Computed values

At the ωB97X-D3(BJ) level, gaseous SbCl2(NiPr2) (name: dichloro(diisopropylamido)antimony) shows a Sb–Cl distance (center to ligand) of 2.346 Å, a d(Sb–N) of 1.965 Å, a θ(Cl–Sb–Cl) of 94 degrees, a smallest angle between Sb–Cl and Sb–N bonds at the same Sb atom of 97 degrees and a widest Cl–Sb–N angle of 98 degrees.